Relaxed structures from a DFT study of these cases:
- a Si dangling bond (backed by two Si and one O) with added S near the interface of SiO2 on Si0.75Ge0.25(001) strained to Si
- a Si dangling bond (backed by two Si and one O) near the interface of SiO2 on Si0.75Ge0.25(001) strained to Si

They can include metastable forms and reference structures, such as a clean host or a free molecule. Learned potentials proposed many of the starting structures, and made any amorphous part.

A periodic cell (Ge20H5O69SSi113, charge +1), relaxed in HSE06:
208
Lattice="10.8886 0 0 0 10.8886 0 0.5327 0.1803 30.2467" pbc="T T T"
O 8.296 2.717 0.247
O 2.781 8.23 0.182
Si 4.61 3.604 0.328
S 2.503 3.835 0.55
Si 1.568 7.19 0.61
Si 3.951 9.336 0.57
Si 7.256 1.522 0.717
Si 7.521 7.481 0.701
Si 9.382 3.822 0.811
Si 9.26 9.234 0.799
Si 1.437 1.56 0.921
Si 8.31 5.595 1.938
Si 5.586 8.209 1.887
Si 2.898 0.071 1.981
Si 2.455 5.518 2.043
Si 0.078 8.257 2.05
Si 5.732 2.706 2.1
Si 8.258 10.866 2.122
Si 10.828 2.716 2.264
Si 4.214 6.738 3.203
Si 4.204 1.438 3.377
Si 6.996 4.204 3.372
Si 9.66 6.834 3.413
Si 1.483 9.612 3.355
Si 6.801 9.558 3.407
Si 1.307 4.136 3.542
Si 9.559 1.291 3.551
Si 2.865 8.169 4.621
Si 2.831 2.8 4.744
Ge 5.514 5.452 4.745
Si 8.251 8.218 4.719
Ge 5.483 0.034 4.821
Si 8.27 2.797 4.79
Ge 10.885 5.487 4.931
Ge 0.108 10.851 4.856
Si 4.124 9.495 6.145
Ge 1.487 1.422 6.18
Ge 6.904 1.437 6.191
Si 4.162 4.106 6.173
Ge 1.517 6.892 6.159
Ge 6.91 6.859 6.155
Si 9.581 9.501 6.194
Si 9.563 4.066 6.269
Si 5.512 8.208 7.54
Si 2.812 10.877 7.537
Si 10.976 2.745 7.589
Si 5.512 2.777 7.562
Si 2.843 5.477 7.552
Si 8.228 5.452 7.575
Si 10.974 8.196 7.552
Si 8.273 10.912 7.553
Si 4.154 1.389 8.87
Si 9.607 1.384 8.939
Si 1.486 4.094 8.901
Si 6.891 4.099 8.936
Si 9.623 6.812 8.886
Si 4.175 6.851 8.926
Si 1.444 9.543 8.909
Si 6.892 9.554 8.892
Si 8.27 8.183 10.219
Si 2.854 2.753 10.266
Si 8.265 2.763 10.302
Ge 10.975 5.426 10.277
Ge 5.526 5.457 10.317
Si 2.819 8.221 10.282
Ge 5.501 10.927 10.27
Ge 10.965 10.881 10.318
Ge 1.511 1.391 11.686
Ge 6.864 1.429 11.712
Si 4.181 4.074 11.703
Si 9.628 4.079 11.704
Ge 1.488 6.809 11.68
Ge 6.954 6.849 11.697
Si 9.566 9.484 11.653
Si 4.139 9.584 11.681
Si 11.011 2.736 13.045
Si 10.911 8.119 13.01
Si 5.532 8.253 12.99
Si 8.199 10.834 12.99
Si 2.881 5.442 13.07
Si 8.311 5.444 13.092
Si 2.837 10.918 13.133
Si 5.507 2.793 13.164
Si 9.589 1.298 14.245
Si 1.4 9.446 14.311
Si 1.524 4.068 14.402
Si 4.249 6.896 14.357
Si 6.853 9.538 14.424
Si 6.954 4.143 14.492
Si 9.623 6.81 14.491
Si 4.16 1.426 14.559
Si 10.878 10.764 15.583
Si 8.352 2.658 15.685
Si 2.791 8.166 15.682
Ge 11.064 5.419 15.806
Ge 5.754 5.755 15.824
Si 8.25 8.229 15.786
Si 2.997 2.984 15.929
Ge 5.553 10.92 15.901
O 1.05 0.89 16.307
Si 10.055 3.62 16.964
Si 7.279 1.167 17.135
Si 4.187 4.611 17.057
Si 1.799 6.582 17.097
Si 3.94 9.604 17.092
Si 9.396 9.761 17.081
Si 0.794 2.018 17.441
O 2.296 2.64 17.424
Ge 6.932 7.181 17.479
O 3.01 5.615 17.62
O 8.351 10.913 17.624
H 3.009 10.524 17.797
O 5.005 3.985 18.312
H 9.618 3.992 18.319
O 6.783 2.021 18.429
O 1.096 7.239 18.403
O 9.976 8.971 18.394
Si 5.335 8.561 18.601
O 11.204 1.25 18.777
Si 6.298 3.417 19.083
O 7.53 4.479 19.117
Si 10.629 7.686 19.146
O 9.595 6.426 19.155
Si 8.018 6.023 19.342
O 5.915 9.86 19.437
O 4.791 7.517 19.75
Si 10.928 1.248 20.363
O 5.809 3.13 20.578
O 11.059 8.15 20.632
O 9.34 1.165 20.721
O 0.658 2.614 20.929
O 7.768 6.324 20.927
Si 5.645 10.401 20.943
O 4.666 0.789 21.022
O 0.72 10.787 20.959
O 3.245 2.957 21.276
Si 4.602 7.653 21.356
Si 4.714 2.346 21.46
O 7.06 10.851 21.548
Si 10.969 9.442 21.598
O 1.575 4.97 21.688
O 3.083 7.232 21.699
Si 8.609 0.224 21.827
Si 1.772 3.348 21.826
O 4.945 9.186 21.765
O 9.391 9.7 21.867
O 5.571 6.67 22.189
Si 7.066 6.095 22.368
Si 2.375 6.07 22.563
O 7.054 4.534 22.824
O 5.253 2.527 22.978
O 0.848 9.167 22.986
O 8.736 0.924 23.266
O 1.51 2.818 23.327
O 3.515 5.202 23.317
O 7.788 6.94 23.546
O 1.49 6.745 23.728
Si 6.269 3.489 23.791
H 1.977 3.221 24.06
Si 0.748 8.101 24.189
O 10.112 7.709 24.435
Si 8.141 1.196 24.726
O 7.242 2.54 24.663
O 5.421 4.379 24.846
Si 4 5.125 24.837
Si 8.676 7.187 24.866
O 7.284 10.793 25.24
O 4.131 6.598 25.467
O 1.35 8.725 25.546
O 2.861 4.242 25.585
O 9.417 1.472 25.681
O 8.806 5.789 25.687
O 8.068 8.321 25.849
O 5.557 8.779 26.006
H 3.023 10.567 25.987
Si 7.011 9.492 26.173
O 0.876 2.703 26.348
Si 4.611 7.614 26.624
Si 2.275 9.485 26.634
Si 10.255 2.269 26.788
Si 2.15 3.555 26.85
O 9.449 3.624 27.159
Si 9.047 5.19 27.161
O 3.316 8.372 27.241
O 3.247 2.563 27.53
O 5.474 3.962 27.489
O 5.544 1.172 27.567
O 5.381 6.674 27.722
O 7.112 9.986 27.726
O 1.373 10.144 27.826
O 1.694 4.717 27.873
O 10.259 6.025 27.874
O 10.434 1.245 28.032
Si 4.804 2.557 27.956
O 7.672 5.354 28.003
Si 6.08 5.296 28.207
Si 6.253 11.02 28.625
Si 0.618 5.513 28.776
Si 11.35 11.052 28.799
O 1.37 6.734 29.532
H 7.754 7.36 29.529
O 5.127 10.197 29.474
O 7.243 0.919 29.638
O 4.98 2.518 29.568
O 10.396 10.066 29.654
O 1.419 1.049 29.81
O 10.881 4.473 29.841
O 5.766 5.082 29.805

A periodic cell (Ge20H5O69SSi113, net moment 1 μB), relaxed in HSE06:
208
Lattice="10.8886 0 0 0 10.8886 0 0.5327 0.1803 30.2467" pbc="T T T"
O 2.804 8.237 0.171
O 8.274 2.726 0.281
S 2.251 3.546 0.347
Si 4.393 3.628 0.344
Si 1.66 7.127 0.626
Si 3.951 9.353 0.596
Si 7.217 1.542 0.733
Si 1.452 1.534 0.817
Si 9.387 3.81 0.836
Si 7.506 7.474 0.76
Si 9.253 9.208 0.824
Si 5.594 8.258 1.937
Si 2.866 0.076 1.984
Si 2.727 5.56 2.046
Si 8.308 5.584 1.97
Si 0.118 8.218 2.039
Si 5.645 2.742 2.073
Si 8.275 10.896 2.132
Si 10.887 2.693 2.232
Si 4.212 6.884 3.315
Si 4.193 1.431 3.384
Si 1.422 4.161 3.427
Si 6.942 4.215 3.366
Si 9.679 6.835 3.419
Si 1.478 9.615 3.364
Si 6.833 9.595 3.43
Si 9.569 1.345 3.548
Si 2.838 2.814 4.739
Si 8.274 8.23 4.728
Si 2.874 8.264 4.704
Ge 5.496 0.059 4.834
Si 8.257 2.829 4.782
Ge 5.511 5.503 4.762
Ge 0.101 10.878 4.847
Ge 10.97 5.472 4.867
Ge 1.492 1.442 6.177
Ge 6.912 1.466 6.198
Si 4.166 4.129 6.171
Si 9.596 4.102 6.229
Ge 1.525 6.909 6.161
Ge 6.927 6.881 6.17
Si 9.593 9.524 6.199
Si 4.138 9.563 6.203
Si 8.278 0.044 7.556
Si 5.52 2.808 7.566
Si 10.977 2.766 7.577
Si 2.849 5.496 7.557
Si 8.263 5.476 7.566
Si 5.525 8.232 7.556
Si 10.984 8.213 7.555
Si 2.818 10.932 7.571
Si 4.163 1.436 8.893
Si 9.615 1.406 8.938
Si 1.488 4.113 8.899
Si 6.915 4.124 8.928
Si 9.633 6.838 8.896
Si 4.183 6.869 8.931
Si 1.455 9.562 8.913
Si 6.902 9.578 8.904
Si 8.277 8.204 10.23
Ge 5.506 0.062 10.276
Si 2.856 2.787 10.282
Si 8.273 2.781 10.304
Ge 10.982 5.445 10.28
Ge 5.542 5.475 10.315
Si 2.827 8.239 10.287
Ge 10.971 10.899 10.318
Ge 1.516 1.409 11.689
Ge 6.872 1.447 11.718
Si 4.191 4.101 11.711
Si 9.635 4.097 11.707
Ge 1.496 6.825 11.685
Ge 6.96 6.867 11.703
Si 9.575 9.504 11.66
Si 4.146 9.604 11.686
Si 11.015 2.751 13.049
Si 10.916 8.134 13.015
Si 5.535 8.269 12.995
Si 8.205 10.85 12.997
Si 2.888 5.462 13.08
Si 8.315 5.459 13.096
Si 2.84 10.934 13.138
Si 5.51 2.808 13.17
Si 9.595 1.314 14.253
Si 1.404 9.46 14.317
Si 1.53 4.08 14.407
Si 4.251 6.916 14.366
Si 6.857 9.55 14.428
Si 6.959 4.156 14.496
Si 9.627 6.822 14.495
Si 4.161 1.441 14.566
Si 10.879 10.774 15.588
Si 8.355 2.67 15.692
Si 2.791 8.183 15.693
Ge 11.066 5.428 15.811
Ge 5.753 5.763 15.827
Si 8.248 8.235 15.792
Si 2.993 2.992 15.939
Ge 5.555 10.931 15.904
O 1.05 0.892 16.325
Si 10.056 3.629 16.973
Si 7.281 1.176 17.136
Si 4.185 4.621 17.059
Si 1.799 6.592 17.101
Si 3.946 9.618 17.101
Si 9.394 9.768 17.082
O 2.292 2.647 17.438
Si 0.791 2.022 17.455
Ge 6.931 7.183 17.485
O 3.011 5.627 17.627
O 8.352 10.922 17.63
H 3.021 10.537 17.818
O 5.003 3.994 18.316
H 9.62 4.002 18.329
O 6.781 2.026 18.432
O 1.091 7.241 18.41
O 9.972 8.973 18.397
Si 5.337 8.561 18.604
O 11.196 1.247 18.788
Si 6.29 3.418 19.088
O 7.521 4.48 19.136
Si 10.62 7.685 19.146
O 9.586 6.425 19.157
Si 8.009 6.025 19.355
O 5.927 9.849 19.45
O 4.781 7.517 19.749
Si 10.908 1.237 20.372
O 5.79 3.117 20.576
O 11.041 8.141 20.636
O 9.319 1.159 20.727
O 0.638 2.599 20.944
O 7.767 6.326 20.942
O 4.645 0.774 21.01
Si 5.634 10.393 20.951
O 0.692 10.773 20.974
O 3.227 2.934 21.271
Si 4.591 7.644 21.355
Si 4.698 2.329 21.456
Si 10.933 9.427 21.606
O 7.035 10.865 21.57
O 1.573 4.956 21.657
O 3.072 7.224 21.694
Si 8.589 0.221 21.839
Si 1.76 3.337 21.827
O 4.934 9.177 21.769
O 9.352 9.686 21.852
O 5.558 6.657 22.182
Si 7.051 6.081 22.378
Si 2.362 6.053 22.546
O 7.032 4.513 22.807
O 5.237 2.505 22.972
O 0.787 9.142 23.002
O 8.739 0.909 23.279
O 1.501 2.826 23.332
O 3.494 5.188 23.31
O 7.755 6.908 23.576
O 1.449 6.711 23.692
Si 6.248 3.474 23.785
H 1.959 3.235 24.07
Si 0.708 8.053 24.189
O 10.083 7.635 24.455
Si 8.132 1.192 24.737
O 7.228 2.53 24.65
O 5.396 4.367 24.828
Si 3.974 5.11 24.837
Si 8.635 7.157 24.906
O 7.269 10.791 25.241
O 4.11 6.587 25.454
O 1.341 8.658 25.529
O 2.833 4.223 25.574
O 9.399 1.485 25.69
O 8.723 5.776 25.757
O 8.05 8.33 25.851
O 5.535 8.778 25.987
H 2.959 10.543 25.996
Si 6.986 9.495 26.181
O 0.86 2.677 26.38
Si 4.599 7.605 26.613
Si 2.232 9.44 26.633
Si 10.235 2.259 26.823
Si 2.138 3.543 26.863
O 9.432 3.617 27.194
Si 9.009 5.181 27.233
O 3.3 8.351 27.233
O 3.255 2.565 27.524
O 5.467 3.967 27.461
O 5.545 1.171 27.565
O 5.395 6.675 27.69
O 7.086 9.982 27.729
O 1.658 4.73 27.841
O 1.271 10.053 27.788
O 10.238 6.038 27.89
O 10.394 1.203 28.039
Si 4.815 2.562 27.965
O 7.644 5.324 28.102
Si 6.033 5.287 28.239
Si 6.247 11.029 28.641
Si 0.605 5.511 28.789
Si 11.277 10.964 28.792
O 5.124 10.214 29.493
O 7.26 0.909 29.644
O 5.059 2.534 29.56
O 1.401 6.695 29.558
H 7.723 7.373 29.586
O 10.289 9.983 29.615
O 1.379 0.871 29.805
O 10.813 4.475 29.816
O 5.573 5.102 29.797

A periodic cell (Ge20H5O69SSi113, net moment 1 μB), relaxed in HSE06:
208
Lattice="10.8886 0 0 0 10.8886 0 0.5327 0.1803 30.2467" pbc="T T T"
S 1.438 2.959 0.223
O 2.833 8.186 0.168
O 8.273 2.746 0.276
Si 4.447 4.092 0.62
Si 1.672 7.088 0.591
Si 3.963 9.291 0.638
Si 1.276 1.016 0.842
Si 7.231 1.573 0.781
Si 9.32 3.883 0.848
Si 7.473 7.399 0.807
Si 9.175 9.121 0.781
Si 2.842 5.404 1.836
Si 0.114 8.181 1.986
Si 5.601 8.215 1.964
Si 0.078 2.762 2.076
Si 5.681 2.769 2.089
Si 8.258 5.559 2.066
Si 2.886 10.821 2.076
Si 8.306 10.873 2.099
Si 4.201 6.785 3.263
Si 4.207 1.422 3.359
Si 1.505 4.127 3.358
Si 9.699 6.821 3.415
Si 1.47 9.501 3.405
Si 6.864 9.58 3.418
Si 9.65 1.339 3.458
Si 6.961 4.16 3.458
Si 2.86 2.782 4.73
Si 2.883 8.152 4.697
Si 8.297 8.215 4.725
Ge 5.512 0.038 4.807
Si 8.331 2.778 4.777
Ge 0.146 5.441 4.807
Ge 5.505 5.468 4.778
Ge 0.121 10.859 4.816
Ge 1.513 1.406 6.161
Ge 6.945 1.427 6.178
Si 4.175 4.091 6.182
Si 9.662 4.073 6.196
Ge 1.542 6.847 6.179
Ge 6.942 6.857 6.155
Si 4.16 9.508 6.156
Si 9.61 9.515 6.186
Si 8.299 5.442 7.528
Si 5.544 8.206 7.543
Si 11 8.188 7.536
Si 2.844 10.883 7.536
Si 11.009 2.735 7.569
Si 5.552 2.773 7.551
Si 2.863 5.448 7.576
Si 8.293 10.902 7.555
Si 4.186 1.394 8.868
Si 9.632 1.384 8.926
Si 1.505 4.072 8.911
Si 6.946 4.097 8.904
Si 4.202 6.842 8.922
Si 9.647 6.812 8.876
Si 1.476 9.532 8.895
Si 6.916 9.548 8.9
Si 8.292 8.173 10.219
Si 2.88 2.743 10.273
Si 8.291 2.758 10.295
Ge 5.569 5.448 10.295
Ge 10.993 5.42 10.27
Si 2.842 8.211 10.278
Ge 5.52 10.922 10.27
Ge 10.991 10.873 10.3
Si 9.591 9.481 11.644
Ge 1.531 1.378 11.682
Ge 6.883 1.426 11.706
Si 4.212 4.074 11.692
Si 9.646 4.076 11.701
Ge 1.506 6.801 11.676
Ge 6.973 6.842 11.696
Si 4.156 9.578 11.68
Si 11.03 2.729 13.037
Si 10.928 8.115 13.007
Si 5.544 8.243 12.988
Si 8.218 10.826 12.981
Si 2.905 5.436 13.064
Si 8.325 5.437 13.092
Si 2.852 10.908 13.134
Si 5.523 2.789 13.161
Si 9.603 1.295 14.237
Si 1.414 9.438 14.315
Si 1.544 4.06 14.396
Si 4.257 6.893 14.362
Si 6.866 9.531 14.415
Si 6.965 4.14 14.492
Si 9.633 6.809 14.488
Si 4.169 1.424 14.557
Si 10.883 10.756 15.576
Si 8.363 2.654 15.677
Si 2.801 8.164 15.695
Ge 11.08 5.417 15.792
Ge 5.755 5.743 15.83
Si 8.245 8.215 15.789
Si 3 2.972 15.938
Ge 5.568 10.918 15.89
O 1.047 0.878 16.318
Si 10.06 3.626 16.952
Si 7.289 1.165 17.127
Si 4.189 4.6 17.066
Si 1.803 6.574 17.103
Si 3.954 9.616 17.091
Si 9.395 9.753 17.068
Si 0.784 2.014 17.439
O 2.291 2.628 17.433
Ge 6.919 7.176 17.491
O 3.013 5.606 17.63
O 8.357 10.908 17.621
H 3.022 10.543 17.787
O 5.004 3.978 18.329
H 9.62 4.004 18.305
O 6.788 2.017 18.422
O 1.083 7.214 18.411
O 9.975 8.957 18.378
Si 5.33 8.569 18.614
O 11.161 1.252 18.769
Si 6.302 3.406 19.089
O 7.53 4.471 19.129
Si 10.611 7.671 19.138
O 9.573 6.417 19.166
Si 7.997 6.02 19.364
O 5.941 9.845 19.464
O 4.738 7.542 19.756
Si 10.903 1.248 20.359
O 5.826 3.109 20.586
O 11.018 8.144 20.626
O 9.322 1.198 20.753
O 0.671 2.598 20.913
O 0.684 10.776 20.94
O 4.652 0.782 21.009
O 7.74 6.314 20.95
Si 5.643 10.402 20.96
O 3.256 2.945 21.265
Si 4.559 7.67 21.364
Si 4.721 2.333 21.462
O 1.612 4.955 21.602
Si 10.917 9.44 21.581
O 7.035 10.894 21.587
O 3.039 7.265 21.723
Si 1.783 3.342 21.801
O 4.933 9.194 21.781
O 9.343 9.716 21.848
Si 8.588 0.255 21.861
O 5.521 6.669 22.177
Si 7.018 6.116 22.392
Si 2.32 6.067 22.534
O 6.985 4.567 22.877
O 5.242 2.514 22.982
O 0.771 9.157 22.974
O 8.738 0.937 23.309
O 1.504 2.85 23.309
O 3.445 5.256 23.364
O 1.279 6.67 23.597
O 7.719 6.995 23.556
Si 6.208 3.5 23.829
H 1.932 3.276 24.055
Si 0.655 8.052 24.14
O 10.018 7.771 24.503
O 7.22 2.574 24.677
Si 8.102 1.22 24.757
O 5.31 4.333 24.883
Si 3.914 5.131 24.892
Si 8.574 7.231 24.908
O 7.199 10.828 25.209
O 1.433 8.578 25.429
O 4.096 6.589 25.543
O 2.73 4.275 25.599
O 8.682 5.807 25.687
O 9.335 1.469 25.772
O 7.943 8.367 25.884
O 5.44 8.853 25.985
H 2.832 10.588 26.081
Si 6.892 9.562 26.18
O 0.8 2.68 26.414
Si 2.143 9.407 26.612
Si 4.554 7.665 26.659
Si 10.187 2.259 26.887
Si 2.042 3.596 26.894
O 9.409 3.654 27.208
Si 8.996 5.231 27.168
O 3.239 8.386 27.275
O 3.171 2.68 27.595
O 5.38 4.149 27.631
O 10.227 6.138 27.747
O 1.002 9.897 27.652
O 6.947 10.151 27.697
O 5.406 6.83 27.767
O 5.4 1.417 27.902
O 1.558 4.764 27.885
O 7.654 5.418 28.048
O 10.384 1.201 28.117
Si 4.654 2.816 28.215
Si 6.069 5.456 28.323
Si 6.159 0.235 28.725
Si 11.065 10.748 28.742
Si 0.511 5.631 28.755
O 1.381 6.779 29.493
O 9.965 9.801 29.464
H 7.748 7.304 29.624
O 5.093 10.23 29.561
O 7.195 0.966 29.717
O 4.613 3.048 29.814
O 10.575 4.774 29.832
O 1.216 0.237 29.93
O 5.798 5.36 29.925

A periodic cell (Ge20H5O69SSi113, charge -1), relaxed in HSE06:
208
Lattice="10.8886 0 0 0 10.8886 0 0.5327 0.1803 30.2467" pbc="T T T"
S 2.067 3.36 0.2
O 2.811 8.222 0.168
O 8.268 2.709 0.294
Si 4.24 3.883 0.481
Si 1.707 7.069 0.64
Si 3.949 9.337 0.608
Si 1.409 1.429 0.793
Si 7.191 1.547 0.76
Si 9.386 3.792 0.833
Si 7.5 7.435 0.788
Si 9.236 9.166 0.82
Si 2.936 5.454 1.888
Si 5.599 8.247 1.948
Si 2.861 0.046 1.994
Si 5.598 2.75 2.03
Si 8.302 5.545 1.993
Si 0.134 8.181 2.011
Si 8.287 10.887 2.119
Si 10.913 2.66 2.201
Si 1.515 4.139 3.312
Si 4.198 6.869 3.297
Si 4.211 1.408 3.371
Si 6.919 4.17 3.366
Si 9.696 6.81 3.405
Si 1.47 9.585 3.36
Si 6.857 9.581 3.422
Si 9.572 1.347 3.536
Si 2.852 2.794 4.711
Ge 5.509 5.495 4.745
Si 2.878 8.243 4.693
Si 8.293 8.207 4.717
Ge 5.509 0.037 4.821
Si 8.257 2.812 4.777
Ge 0.147 5.425 4.788
Ge 0.099 10.87 4.829
Ge 1.533 6.876 6.137
Ge 1.507 1.425 6.152
Ge 6.919 1.445 6.191
Si 4.175 4.109 6.152
Si 9.636 4.088 6.182
Ge 6.938 6.858 6.152
Si 4.152 9.539 6.185
Si 9.604 9.509 6.186
Si 2.859 5.474 7.541
Si 8.294 5.456 7.531
Si 5.538 8.211 7.54
Si 10.996 8.188 7.531
Si 2.832 10.914 7.548
Si 8.287 10.913 7.545
Si 10.991 2.748 7.553
Si 5.529 2.792 7.552
Si 4.172 1.419 8.877
Si 9.628 1.391 8.918
Si 1.498 4.093 8.883
Si 6.938 4.106 8.9
Si 4.195 6.849 8.913
Si 9.644 6.822 8.877
Si 1.469 9.54 8.889
Si 6.911 9.559 8.892
Si 8.288 8.186 10.215
Si 2.865 2.769 10.267
Si 8.287 2.765 10.287
Ge 10.993 5.428 10.262
Ge 5.561 5.456 10.29
Si 2.839 8.221 10.27
Ge 5.514 10.935 10.261
Ge 10.984 10.88 10.295
Si 9.588 9.489 11.642
Ge 1.525 1.39 11.673
Ge 6.882 1.432 11.701
Si 4.206 4.086 11.691
Si 9.646 4.082 11.691
Ge 1.506 6.809 11.669
Ge 6.969 6.85 11.687
Si 4.154 9.588 11.671
Si 11.025 2.735 13.033
Si 10.927 8.12 13.001
Si 5.544 8.254 12.98
Si 8.217 10.835 12.981
Si 2.902 5.447 13.062
Si 8.325 5.444 13.081
Si 2.849 10.919 13.124
Si 5.52 2.795 13.154
Si 9.605 1.301 14.238
Si 1.413 9.447 14.306
Si 1.542 4.066 14.39
Si 4.259 6.903 14.353
Si 6.867 9.536 14.411
Si 6.967 4.144 14.482
Si 9.635 6.81 14.481
Si 4.17 1.428 14.551
Si 10.886 10.761 15.575
Si 8.364 2.658 15.676
Si 2.8 8.17 15.684
Ge 11.078 5.417 15.793
Ge 5.76 5.75 15.816
Si 8.251 8.22 15.781
Si 3.001 2.978 15.926
Ge 5.567 10.921 15.889
O 1.053 0.873 16.327
Si 10.064 3.62 16.955
Si 4.192 4.608 17.048
Si 7.291 1.166 17.122
Si 1.807 6.579 17.09
Si 3.957 9.609 17.089
Si 9.399 9.754 17.065
Si 0.795 2.014 17.445
O 2.298 2.635 17.426
Ge 6.932 7.173 17.479
O 3.018 5.612 17.619
O 8.36 10.91 17.619
H 3.032 10.53 17.803
O 5.01 3.982 18.308
H 9.624 3.996 18.31
O 6.793 2.018 18.419
O 1.094 7.224 18.401
O 9.979 8.96 18.38
Si 5.342 8.556 18.6
O 11.198 1.253 18.785
Si 6.299 3.408 19.079
O 7.528 4.473 19.132
Si 10.623 7.673 19.133
O 9.588 6.415 19.15
Si 8.01 6.02 19.353
O 5.939 9.84 19.449
O 4.772 7.519 19.744
Si 10.914 1.236 20.37
O 5.801 3.106 20.567
O 11.039 8.136 20.622
O 9.326 1.165 20.73
O 0.655 2.59 20.946
O 7.769 6.324 20.939
Si 5.644 10.389 20.948
O 4.653 0.768 21.003
O 0.694 10.765 20.958
O 3.241 2.926 21.27
Si 4.588 7.643 21.353
Si 4.712 2.322 21.455
O 1.593 4.949 21.634
Si 10.931 9.422 21.593
O 7.042 10.871 21.568
O 3.068 7.229 21.697
Si 8.595 0.227 21.844
Si 1.776 3.334 21.827
O 4.942 9.174 21.766
O 9.351 9.687 21.838
O 5.556 6.652 22.17
Si 7.052 6.085 22.379
Si 2.357 6.05 22.542
O 7.031 4.518 22.803
O 5.255 2.498 22.966
O 0.783 9.136 22.986
O 8.752 0.91 23.283
O 1.513 2.834 23.333
O 3.486 5.201 23.319
O 7.747 6.922 23.572
O 1.397 6.692 23.655
Si 6.251 3.48 23.788
H 1.957 3.244 24.08
Si 0.691 8.045 24.174
O 10.059 7.668 24.459
O 7.248 2.548 24.641
Si 8.143 1.204 24.744
O 5.387 4.365 24.818
Si 3.964 5.109 24.853
Si 8.615 7.175 24.917
O 7.26 10.812 25.227
O 4.101 6.588 25.463
O 1.369 8.633 25.492
O 2.814 4.217 25.564
O 9.407 1.49 25.7
O 8.708 5.791 25.753
O 8.016 8.351 25.848
O 5.503 8.814 25.938
H 2.908 10.563 26.02
Si 6.951 9.522 26.173
O 0.867 2.664 26.407
Si 4.599 7.63 26.602
Si 2.204 9.43 26.629
Si 10.238 2.261 26.849
Si 2.137 3.553 26.883
O 9.437 3.632 27.185
Si 9.009 5.2 27.237
O 3.294 8.365 27.226
O 3.271 2.611 27.547
O 5.444 4.058 27.469
O 5.523 1.266 27.664
O 5.446 6.749 27.664
O 1.178 9.991 27.746
O 7.026 10.026 27.711
O 1.63 4.762 27.812
O 10.244 6.074 27.855
O 10.381 1.194 28.058
Si 4.813 2.674 28.071
O 7.654 5.348 28.109
Si 6.038 5.353 28.27
Si 6.215 0.173 28.669
Si 0.588 5.529 28.786
Si 11.205 10.885 28.787
O 5.101 10.221 29.505
O 5.071 2.756 29.648
O 1.402 6.688 29.566
H 7.728 7.352 29.609
O 10.178 9.903 29.56
O 7.245 0.898 29.675
O 10.719 4.514 29.776
O 5.564 5.243 29.81
O 1.322 0.669 29.852
